Calculations on CsAcS2 (R3m) with DFT (r2SCAN) yield a volume of 35.3 Å³/atom.